## adsorbate-free Cu(111), surface Cu atom (bonded to H and 9 Cu, and to Ge of the adsorbate; 0.1 Å above the adsorbate-free surface's top heavy atom; one of 2 alike) beside reacted Ge2H6 (split into Ge2H5 (on Cu) and H (on Cu)), areal coverage of 1.14 per square nanometer
r²SCAN ΔSCF on r²SCAN+rVV10 geometries results
remark: its lab check passed, but had no case like this; other products may be lower
binding energy Eb of the copper 2p3/2 level with respect to the Fermi energy after calibration to one experimental line: 932.97 eV
binding energy offset of the copper 2p3/2 photoemission peak from the substrate's own peak: 0.16 eV
ΔBE_initial(Cu 2p3/2) vs. substrate peak: 0.20 eV
Cu 2p3/2 core-level shift from the substrate line (final-state part only): -0.04 eV

## monoclinic HfO2 (space group P21/c), cobalt substituting for hafnium (Co_{Hf}), μ_tot(q = +2) = 3 μB, μ_tot(q = +1) = 2 μB, q = +2 in a metastable atomic configuration
HISS results
remark: the same atoms are lower as another defect; the spin is unsure; such values missed their lab check
Eem for electron capture at q = +2 (vertical, if radiative): 4.47 eV

## fluorine-on-oxygen substitutional defect in amorphous indium-gallium-zinc oxide (In:Ga:Zn molar ratio of 3:1:1)
r2SCAN meta-GGA results
remark: a learned potential made the glass; not checked against measurements; the sites that gave a value needn't be typical
site-to-site standard deviation of the oxygen vacancy filling energy (from ½F2, charge 0 → +1, EF at the conduction band minimum): 0.51 eV
site-to-site standard deviation of the oxygen vacancy filling energy (from ½F2, charge +2 → +1, EF at the conduction band minimum): 0.49 eV

## CH2NCH2* → CH2N* + CH2* on Si-terminated PtSi(011) (lattice parameters b < a < c)
rev-vdW-DF2 results
transition-state C–N bond length for the bond being broken: 2.25 Å
magnitude of the imaginary frequency at the transition state in the rigid-slab approximation: 299 cm-1
net Bader charge of the adsorbate at the transition state: -1.19 e
ΔZPE‡ (forward): -0.12 eV

## wurtzite-structure AlN containing 16.7 at.% calcium and 16.7 at.% tin relative to total cations, relaxed lattice parameters and positions (zero stress), one Al32Ca8Sn8N48 SQS, no configurational averaging
DFT (PBEsol) results
c-axis longitudinal speed of sound under open-circuit conditions: 8.18 km/s

## OH-terminated amorphous SiO2 (4.1 OH nm⁻²), reaction OH* + CF3C2H4SH → C3H4F3S* + H2O, lateral cell area 1.45 nm², under 10 Pa of gas
transition-state theory on HSE06-D3(BJ)//r²SCAN+rVV10 results
remark: r2SCAN+rVV10 missed its lab check on sticking probabilities; an unconfirmed saddle; one patch of a glass that a learned potential made; the slab has a lower form; with estimated vibrations
log10 of the site-normalized net reaction rate in s⁻¹ at 150 °C, with competing channels neglected: -10.0
log10 of the site-normalized net reaction rate in s⁻¹ at 250 °C, with competing channels neglected: -8.3
log10 of the site-normalized net reaction rate in s⁻¹ at 350 °C, with competing channels neglected: -7.2
log10 of the site-normalized net reaction rate in s⁻¹ at 450 °C, with competing channels neglected: -6.3

## Pb in place of Hf at the 180° domain wall on (010) in polar orthorhombic (Pca21) Hf0.5Zr0.5O2, with the tetragonal pattern reversed and the polar layers in register, which is locally Pbca, cations ordered in planes that alternate along c, charge 0, defect at (0, 0, 0) of the non-polar parent's cell, one defect per 53 Å² of wall, wall moving with oxygen crossing the cation plane
PBEsol on r²SCAN+rVV10 geometries results
remark: not checked against measurements
Eb (wall step through the defect, easier direction): 0.785 eV
barrier to the wall stepping through the defect in the less favorable direction: 0.816 eV
ΔE_barrier for the DW to pass the defect, overall, easier direction: 0.802 eV
overall DW propagation barrier across the defect site (harder direction): 0.816 eV
intrinsic domain-wall motion barrier (no defect) for the same wall area: 0.729 eV

## rutile TiO2 with 2 Ga for Ti and 1 Mo for Ti in 8 formula units, lowest arrangement found, stress-free, space group Imm2
r²SCAN+rVV10 results
remark: not checked against measurements
ECoN(Mo): 5.3
largest Mo displacement magnitude u_max from ideal positions: 0.23 Å
average Ga–ligand bond length: 1.983 Å
minimum first-shell bond length R_min of Ga: 1.955 Å
ECoN(Ga): 6
largest Ga displacement magnitude u_max from ideal positions: 0.05 Å

## amorphous mixed oxide of indium, gallium and zinc in the atomic proportions 3:1:2, In atom (bonded to 5 O; 2.76 Å from the defect) at interstitial H (charge -1; as a hydroxyl; nearest metals Zn at 2.3 Å, Zn at 2.5 Å, In at 2.8 Å, In at 2.8 Å and Zn at 2.9 Å)
HSE06 on r²SCAN geometries results
remark: such values missed their lab check, which had only other elements; a learned potential made the glass; it may ionize in a larger cell; metals trap two of the electrons, and in HSE06 such forms are almost never as stable as charge +1
indium-115 quadrupolar coupling C_Q: 191 MHz

## a-InGaZnO4 at a low density of 5.24 g/cm³, H atom (neighbours In at 1.80 Å (which has 4 O), Zn at 2.17 Å (4 O); nearest O at 2.65 and 2.98 Å) at an O vacancy holding one H (charge +1; as H on metal; the missing O was bonded to 2 In and 2 Zn; nearest metals In at 2.2 Å, Zn at 2.3 Å, Zn at 3.2 Å, In at 3.3 Å and Ga at 3.5 Å)
LAK on r²SCAN geometries results
remark: such values missed their lab check, which had only other elements; a learned potential made the glass; includes a lasting rearrangement of the glass
C_Q (e²qQ/h) of ²H: 0.046 MHz
ηQ: 0.26

## HI adsorbed on Si-terminated NiSi2(111)
detailed balance with unit sticking on rev-vdW-DF2 results
remark: this method missed its lab check on binding energies; some starts fell apart, so it may be short-lived
log10 k_des (s⁻¹) at 200 °C: 12.0
log10 k_des (s⁻¹) at 300 °C: 12.4
log10 k_des (s⁻¹) at 400 °C: 12.6

## transition state in the vapor-phase reaction of Si(CH3)3(OCH3) and Si(OCH3)(OSiH3)3 (product Si(CH3)3(OSi(OSiH3)3), byproduct CH3OCH3), singlet path; second reactant: a molecular model of a methoxy group; surface modeled: silica
ωB97X-D3(BJ) results
imaginary-mode wavenumber (magnitude): 665 cm-1
q_Hirshfeld (first reactant fragment): -0.01 e

## clean molybdenum (110) surface, reaction MoOF4 → MoOF3* + F* at a full inhibitor layer of acetylacetone (enol) (bound by Hacac → C5H7O2* + ½ H2; 3.3 per nm²), in-plane cell area 1.54 nm²
rev-vdW-DF2//r²SCAN+rVV10 results
remark: not checked against measurements; other bonds change too; the top may be a constrained point on the way into the layer
saddle-point energy relative to the isolated reactants: 0.78 eV

## the Σ3 (111)[1-10] symmetric tilt grain boundary in rock-salt TiN
RPBE results
remark: not checked against measurements
excess energy of the grain boundary per unit area: 0.389 J m-2

## the reaction CH3CCHC(CH3)O* → CH3CCHCCH3* + O* on Al/Ni-terminated NiAl(110)
harmonic transition-state theory on optB88-vdW//rev-vdW-DF2 results
remark: the same calculation in rev-vdW-DF2 missed its lab check on barriers
200 °C forward rate constant, log10(k/s⁻¹): 9.6
300 °C forward rate constant, log10(k/s⁻¹): 10.2
400 °C forward rate constant, log10(k/s⁻¹): 10.7
log₁₀(k_−1/s⁻¹), reverse step, per site with θ = 1 for each reacting adsorbate, T = 300 °C: 5.6

## CO2 on the Si-terminated (10-12) surface of TaSi2
detailed balance with unit sticking on r²SCAN+rVV10//rev-vdW-DF2 results
remark: the same calculation in rev-vdW-DF2 missed its lab check on binding energies; the surface itself rearranges; some starts fell apart, so it may be short-lived
log10 k_des (s⁻¹) at 200 °C: 8.6
log10 k_des (s⁻¹) at 300 °C: 10.0
log10 k_des (s⁻¹) at 400 °C: 11.0

## gaseous Ni(acac)2, name: bis(acetylacetonato)nickel
ωB97M-V//ωB97X-D3(BJ) results
remark: a ground state's spin is unsure; spin-contaminated
ΔE for cation relaxation from the neutral equilibrium structure: -0.13 eV
change in anion energy upon geometry optimization from the neutral structure: -0.48 eV

## B diffusion toward the bulk at the Al-terminated Al3Ta(110) surface, boron coverage 1.4 nm⁻², from the most favorable site on the surface to the most favorable one at most 2.15 Å beneath it
rev-vdW-DF2 + harmonic transition-state theory results
remark: not checked against measurements; a lower route may have been missed; the saddle leads to a state with a displaced host atom
log₁₀(k/s⁻¹) at 200 °C: 8.7
log₁₀(k/s⁻¹) at 300 °C: 9.5
log₁₀(k/s⁻¹) at 400 °C: 10.0

## In2O3(001) (bixbyite, Ia-3) with an amorphous Al2O3 overlayer, In atom (bonded to 5 O at 2.06 to 2.38 Å; 2.5 Å from the defect's centre; 0.9 Å into the bixbyite In2O3 from the interface) at an O vacancy (charge +2; 1.2 Å into the amorphous Al2O3 from the interface) in a stack
r²SCAN ΔSCF on HSE06 geometries results
remark: atoms' shifts narrowly missed their lab check; one small model of the interface
core-level In 3d binding-energy shift (relative to the mean line inside the bixbyite In2O3 without the defect): 1.14 eV

## the gas-phase reaction BCl2(NiPr2) → BCl2(NHiPr) + propene
r²SCAN-D4//PBE0-D3(BJ) results
remark: not checked against measurements
reaction enthalpy ΔHr at T = 298 K: 54.2 kJ/mol

## HCO* → CO* + H* on Ir(111)
optB88-vdW//rev-vdW-DF2 results
remark: the same calculation in rev-vdW-DF2 missed its lab check
energy barrier for the surface reaction from the adsorbed initial state: 0.50 eV

## beta-Si3N4, carbon-phosphorus pair (C_{N}–P_{Si}), most stable configuration of each charge state
r2SCAN meta-GGA results
remark: not checked against measurements
relaxation volume of the defect with charge 0: 0.1 Å^3
biaxial strain coefficient of the formation energy, (001) plane, tensile strain positive, charge state q = 0: 9 meV/%
lowest slope of formation energy vs. tensile strain among defect orientations, uniaxial stress along [100], charge 0: -23 meV/%
strain derivative of the defect formation energy for uniaxial stress along [100] (tensile strain positive), charge state 0, maximum over defect orientations: 47 meV/%

## the aqueous cleavage of the Si-N bond of Si(NHSiH3)(OSiH3)(OH)-NHSiH3 (a cluster model of silicon oxynitride) by water, 3 further explicit waters, in pure water, associative path
r²SCAN-D4/SMD//B3LYP-D4 results
remark: this method missed its lab check
G_rel of the reactant complex (RC) at 25 °C, with the infinitely separated reactants set to zero: 12.9 kJ/mol
free energy of intermediate 1 (adduct) at 25 °C with respect to the separated reactants: 71.7 kJ/mol
ΔG(separated reactants → adduct Int2) at 25 °C: 21.6 kJ/mol
Gibbs energy ΔG of the post-reactive complex relative to the reactants at infinite separation (25 °C): -20.8 kJ/mol

## 4H-SiC (space group P63mc), interstitial N next to interstitial O, 4H polytype, charge -1, Cs symmetry, atom: the defect's O, with 1 C and 3 Si as neighbours
r2SCAN meta-GGA results
on-site IFC along the stiffest principal axis (rest of the lattice fixed): 34.6 eV/Å²
self-force constant along the middle principal axis with the rest of the lattice frozen: 22.8 eV/Å²
on-site force constant along the softest direction (all other atoms fixed): 16.6 eV/Å²

## reaction H2O + Y(OH)2(OYCl2(H2O))(H2O) → YCl2(OH)(H2O) + Y(OH)3(H2O) in water, solutes in molecular (undissociated) form, 1 M in pure water, implicit solvation only
ωB97M-V/SMD//B3LYP-D4 results
remark: checked against only a few measurements
free-energy change ΔG from reactants to products at 25 °C: 39.2 kJ/mol
electronic energy change of the reaction: 74.4 kJ/mol

## SiO2 on (001)-oriented Si, Si dangling bond (backed by three Si, a model of the Pb1 centre) with added O near the interface, d_int = 0.7 Å (in Si, from interface #2)
r2SCAN meta-GGA results
remark: one site in one model; a lower structure may be missing; the passivant also bonds to other atoms; the defect moves or rebonds away from this site; a nearby site is lower; the same calculation in HSE06 missed its lab check
(0/-1) charge transition level above the Si VBM: 0.02 eV

## SiO adsorbed on Si-terminated IrSi(011) (axes b < a < c)
optB88-vdW//rev-vdW-DF2 results
remark: the same calculation in rev-vdW-DF2 missed its lab check on binding energies
harmonic free energy of adsorption at 10 Pa and 200 °C: -1.89 eV
harmonic free energy of adsorption at 10 Pa and 300 °C: -1.63 eV
harmonic free energy of adsorption at 10 Pa and 400 °C: -1.38 eV

## non-crystalline SiCN hydrogenated to 39 at.% H (cell formula Si36N22C28H54), reaction Si-H + CH3OH → Si-OCH3 + H2 of one molecule with one Si-H bond, one site selected for low TS energy, d(Si–H) = 1.49 Å, attacked Si with 1 H, 2 N and 1 C neighbors, leaving H with 1 Si
PBE0-D3(BJ) on r²SCAN+rVV10 geometries results
remark: barely checked against measurements; the glass is a bond-switching model; other bonds change too; probably about 0.2 eV too low, to judge by coupled cluster on molecules
transition-state energy relative to the gas-phase molecule and pristine glass: 1.19 eV
activation energy Ea from the lowest-energy pre-reaction state at the bond: 1.76 eV

## hydrogen interstitial defect in a-In-Zn-O, In/Zn = 1/5, sample #1 (150 atoms), Fermi level at the CBM, relative to ½H2
HSE06 hybrid DFT results
remark: a learned potential made the glass; not checked against measurements
defect formation energy at the lowest-energy site, q = +1: -1.20 eV
E_form at the most stable site (q = -1, hydride only for q = -1): 0.82 eV
formation energy of a hydroxyl with two nearby trapped electrons at the most stable site in charge state -1: 0.21 eV

## freestanding monolayer β-antimonene with one adsorbed Cl atom
dielectric-dependent range-separated hybrid r²SCAN results
equilibrium charge state at midgap: -1 e
highest accessible stable charge state q: 1 e
most negative stable charge state: -1 e

## Σ9 (110) twist grain boundary in fcc Rh
r2SCAN meta-GGA results
remark: not checked against measurements
work of separation W_sep to relaxed, clean crystal surfaces: 3.53 J m-2
single-crystal cleavage work parallel to the boundary planes: 5.21 J m-2

## pristine W(110) compared with an amorphous Si3N4 surface carrying 4.3 NH2 and 4.3 NH groups per nm², initial uptake of Mo(CO)6 after the inhibitor bis(dimethylamino)dimethylsilane (100 Pa; a full layer wherever it stays), under 10 Pa of precursor
transition-state theory on optB88-vdW//r²SCAN+rVV10 (no better than guessing on published processes) results
remark: r2SCAN+rVV10 missed its lab check on sticking probabilities; first steps on ideal surfaces, not a film's selectivity; one patch of a glass that a learned potential made; the slab has a lower form; this approach missed its lab check on selectivity; uptake on W(110) is rough
lg of the substrate-to-substrate uptake rate ratio, W(110) divided by Si3N4, T = 150 °C: 3.7
lg of the substrate-to-substrate uptake rate ratio, W(110) divided by Si3N4, T = 250 °C: 2.6
lg of the substrate-to-substrate uptake rate ratio, W(110) divided by Si3N4, T = 350 °C: 1.9